Relaxed structures from a DFT study of Al(N(CH3)2)3 adsorbed on Al/Sc-terminated Al3Sc(111) precovered with 2.0 Me-amd per nm²

They can include metastable forms and reference structures, such as a clean host or a free molecule. Learned potentials proposed many of the starting structures, and made any amorphous part.

A slab (Al85C22H54N11Sc28), relaxed in rev-vdW-DF2 with the first 56 atoms held:
200
Lattice="15.3199 0 0 -7.66 13.2674 0 0 0 32.5" pbc="T T F"
Sc 0 0 6
Al 7.66 0 6
Al 2.736 0.948 6
Al 10.396 0.948 6
Sc 5.471 1.895 6
Al 13.131 1.895 6
Al 0.547 2.843 6
Al 8.207 2.843 6
Al 3.283 3.791 6
Sc 10.943 3.791 6
Al -1.641 4.738 6
Al 6.019 4.738 6
Sc 1.094 5.686 6
Al 8.754 5.686 6
Al -3.83 6.634 6
Al 3.83 6.634 6
Al -1.094 7.581 6
Sc 6.566 7.581 6
Al 1.641 8.529 6
Al 9.301 8.529 6
Sc -3.283 9.477 6
Al 4.377 9.477 6
Al -0.547 10.424 6
Al 7.113 10.424 6
Al -5.471 11.372 6
Sc 2.189 11.372 6
Al -2.736 12.32 6
Al 4.924 12.32 6
Al 6.019 0.316 8.364
Al 13.678 0.316 8.364
Al 1.094 1.264 8.364
Sc 8.754 1.264 8.364
Al 3.83 2.211 8.364
Al 11.49 2.211 8.364
Sc -1.094 3.159 8.364
Al 6.566 3.159 8.364
Al 1.641 4.107 8.364
Al 9.301 4.107 8.364
Sc 4.377 5.054 8.364
Al 12.037 5.054 8.364
Al -0.547 6.002 8.364
Al 7.113 6.002 8.364
Al 2.189 6.95 8.364
Sc 9.848 6.95 8.364
Al -2.736 7.897 8.364
Al 4.924 7.897 8.364
Sc 0 8.845 8.364
Al 7.66 8.845 8.364
Al -4.924 9.793 8.364
Al 2.736 9.793 8.364
Al -2.189 10.74 8.364
Sc 5.471 10.74 8.364
Al 0.547 11.688 8.364
Al 8.207 11.688 8.364
Sc -4.377 12.636 8.364
Al 3.283 12.636 8.364
Sc -2.191 6.316 10.637
Al 4.347 0.641 10.681
Al -0.552 1.576 10.693
Al 7.137 1.555 10.687
Al 4.942 3.502 10.68
Al 5.488 6.298 10.731
Al 0.537 7.243 10.745
Al 8.213 7.271 10.706
Al -4.351 8.217 10.744
Al 1.108 10.113 10.724
Al 6.573 11.969 10.749
Al -5.985 12.974 10.721
Sc 2.177 2.549 10.776
Al 9.832 2.47 10.845
Al 12.562 3.485 10.752
Al -0.037 4.374 10.827
Sc 7.681 4.428 10.76
Al 2.793 5.379 10.834
Al 10.37 5.425 10.816
Sc 3.272 8.206 10.795
Al -1.582 9.152 10.809
Al 6.004 9.196 10.773
Sc 8.772 10.099 10.792
Al 3.842 11.04 10.814
Al -3.859 11.104 10.824
Sc -1.106 11.989 10.758
Al 1.629 12.925 10.761
Sc 12.051 0.607 10.925
Sc 5.465 1.91 12.921
Sc 0.041 0.018 12.987
Sc 6.574 7.58 13.029
Al 7.649 0.067 13.115
Al 13.381 2.031 13.11
Al 8.061 2.797 13.102
Al 3.421 3.738 13.112
Al -1.723 4.798 13.113
Al -3.756 6.697 13.107
Al -1.085 7.498 13.084
Al 9.277 8.316 13.1
Al 1.451 8.645 13.073
Al -2.726 12.485 13.106
Al 2.764 0.927 13.183
Sc 10.909 3.821 13.175
Al 5.983 4.754 13.17
Sc 1.127 5.668 13.175
Sc -3.286 9.512 13.156
Al 4.444 9.458 13.22
Al 10.318 0.952 13.314
Al -0.578 10.442 13.264
Al 7.143 10.456 13.253
Sc 2.193 11.393 13.272
Al 0.633 2.785 13.411
Al 8.675 5.683 13.362
Al 3.921 6.661 13.37
Al -5.508 11.454 13.363
Al 4.99 12.306 13.47
N 10.404 2.303 14.712
N 2.659 6.035 14.726
N -1.877 10.272 14.717
N -4.321 10.681 14.717
C 9.182 3.17 14.818
N 1.096 4.111 14.763
C 2.53 4.538 14.827
N 9.548 4.621 14.75
C -2.953 11.308 14.808
N 2.686 11.616 15.426
N 4.892 12.301 15.42
H 0.611 11.337 15.537
H 6.76 13.243 15.529
H 12.09 1.49 15.666
H 2.637 7.905 15.69
H -0.674 8.866 15.724
H 9.416 9.708 15.711
H -0.712 3.767 15.784
H 10.133 6.368 15.766
C 11.209 2.098 15.924
C -1.565 9.485 15.92
H 8.016 1.753 15.97
C 8.304 2.816 16.017
H 3.214 2.857 16.018
H 7.384 3.421 16.01
C 3.284 3.956 16.02
C 0.296 4.157 15.998
H 4.349 4.235 15.97
C 9.898 5.317 16
C 2.521 6.839 15.951
C -4.949 10.201 15.96
C -2.804 12.234 16.013
H -1.809 12.709 16.005
H -3.563 13.031 15.976
C 3.811 11.876 16.092
H -2.377 8.792 16.203
C 1.484 11.33 16.211
C 6.101 12.628 16.168
H 11.577 3.042 16.356
H 0.168 5.181 16.388
H 1.535 6.726 16.432
H 10.784 4.891 16.499
H -4.33 9.464 16.497
H 6.674 11.733 16.469
H 10.645 1.556 16.707
H 9.059 5.314 16.717
H 3.301 6.594 16.696
H 1.51 10.335 16.69
H -5.176 11.032 16.653
H 0.738 3.532 16.794
H -1.343 10.132 16.788
H 8.817 2.992 16.981
H 2.882 4.322 16.983
H -2.921 11.698 16.972
H 1.292 12.098 16.983
H 5.889 13.234 17.065
C 3.897 11.696 17.589
H 4.871 11.274 17.872
H 3.113 11.032 17.965
H 3.797 12.664 18.108
H 4.771 8.54 19.277
H 4.008 6.17 19.456
H 6.418 8.031 19.726
H 5.65 5.655 19.917
C 5.437 8.336 20.142
C 4.697 6.056 20.319
H 5.585 9.281 20.686
H 4.266 5.297 20.988
N 4.888 7.315 21.016
H 3.234 9.81 21.446
H 4.016 11.124 22.369
C 3.401 10.205 22.459
Al 4.5 7.577 22.745
H 6.044 5.152 22.829
H 2.417 10.515 22.864
N 4.036 9.211 23.305
H 4.843 4.114 23.646
C 5.425 5.055 23.732
N 4.561 6.21 23.895
H 6.108 4.934 24.597
C 4.245 9.699 24.655
H 4.88 10.607 24.667
H 3.104 5.223 25.086
C 3.752 6.123 25.096
H 3.289 9.968 25.149
H 3.098 7.001 25.193
H 4.741 8.938 25.275
H 4.377 6.061 26.01
